crystal  space group  system  functional  result  measured
Na₇LiLu₈S₁₆  R3̄m  -  DFT-HSE06  net magnetic moment μ 0.00 μ_B/atom  -
Zn₃Al  I4/mmm  -  r2SCAN+rVV10  shear elastic modulus 15 GPa; Young's modulus 43 GPa  -
hexagonal GaN  -  -  r2SCANh  calculated Eg 3.13 eV  band gap = 3.39 eV (bulk)
D022-ScAl₃  -  (001) facet  r2SCAN+rVV10  specific surface energy 1.46 J/m^2  -
ZrCu2Zn  Fm-3m  (110) surface  r2SCAN+rVV10  specific surface energy 2.07 J/m^2  -
Ca15PdS16  Im-3m  -  DFT-HSE06  calculated Eg 1.85 eV  -
CeMg₂Ge₂  P4/mmm  (111) facet  DFT-r2SCAN  electron work function 3.86 eV  -
Ga₁₆AsN₁₅  P3m1  -  r2SCANh  volume per atom 11.8 Å³/atom  -
Sr₂CuO₂Br  R3̄m  -  r2SCAN+rVV10  mass density 4.43 g/cc; cohesive energy of the solid 4.83 eV per atom  -
ordered Ga₀.₉₃₇₅Al₀.₀₆₂₅N  P3m1  -  r2SCANh  formation enthalpy -0.74 eV per atom  -
Ni  Fm-3m  (111) surface  r2SCAN+rVV10  electron work function 4.98 eV  work function = 5.22 eV (fcc, single crystal, (111) face, thermionic emission)
PtCu₂₆  Fm3̄m  -  DFT-r2SCAN  mass density 9.78 g/cc; E_hull (compound itself excluded from the hull) 2 meV atom⁻¹; cohesive energy of the solid 3.98 eV per atom; DOS at the Fermi level 0.33 per eV per atom  -
FeSi31  I-43m  -  DFT-r2SCAN  shear elastic modulus 64 GPa; Young's modulus 157 GPa  -
BaTa₂O₆  P3̄1m  -  DFT-r2SCAN  formation enthalpy -3.27 eV per atom  -
Ba₂AgO₂Br  R3̄m  -  r2SCAN+rVV10  shear elastic modulus 14 GPa; Young's modulus 38 GPa  -
Heusler Cu₂HfAl  Fm3̄m  -  r2SCAN+rVV10  formation enthalpy -0.36 eV per atom  -